Calculated properties

crystal, symmetry, case, theory, specific surface energy [J m-2]
Cs(NH₃)OH(001) surface, "P2₁/c, no. 14", "H (out of CsH₂) termination above H, N, a half-occupied layer of H, N, H, Cs, a half-occupied layer of H, H, CsH (out of CsH₂) and H", r²SCAN+rVV10, 0.31
SrIrO₄(001) surface, "Pbcm, no. 57", a half-occupied layer of IrO termination above O, r2SCAN, 0.81
Nd3NiGaS7, P63, "(10-10) surface, ending in half a plane of Ni over 2 S", r2SCAN, 0.71
cubic ReO3, Pm-3m, "(100) surface, ending in half a plane of O over ReO2", r2SCAN, 0.94
Ga2SiSe, I-42d, "(110) surface, ending in Ga over SiSe", r2SCAN, 0.72
LaIn₃(110) surface, "Pm3̄m, no. 221", a half-occupied layer of In termination above LaIn, r2SCAN, 0.86
Sr₂ZrO₄(010) surface, "Pbam, no. 55", SrO termination above O, r2SCAN, 1.26
YRu4Sn6, I-42m, "(001) surface, ending in 2 Sn over 2 Ru", r2SCAN, 1.54
C₆H₈Cl₂CuN₂(001) surface, "C2/m, no. 12", 2 H termination above 2 H, r²SCAN+rVV10, 0.12
Ba3MnNb2O9, P-3m1, "(0001) surface, ending in half a plane of Mn over Ba", r²SCAN+U, 1.06
Zr₂Ir(211) surface, "I4/mcm, no. 140", Ir termination above Zr, r2SCAN, 1.89
K2NaMoF6, Fm-3m, "(210) surface, ending in half a plane of K2F2 over NaMoF4", r²SCAN+U, 0.62
LaZnSbS(0001) surface, "R3̄m, no. 166", Zn termination above Sb, r²SCAN+rVV10, 0.45
In₂V₂O₇(010) surface, "Cm, no. 8", In termination above 2 O, r²SCAN+U, 0.93
Y3Au2In, P4/mmm, "(100) surface, ending in half a plane of Au2In over 3 Y", r2SCAN, 1.29
SrCu₂Si(101̄4) surface, "R3̄m, no. 166", Cu termination above SrSi, r2SCAN, 0.98